a single Y adatom on Cu(111) by r2SCAN+rVV10 (remark: this method missed its lab check on metal adatoms) -> atomic adsorption energy with respect to the isolated atom (negative means binding) -4.307 eV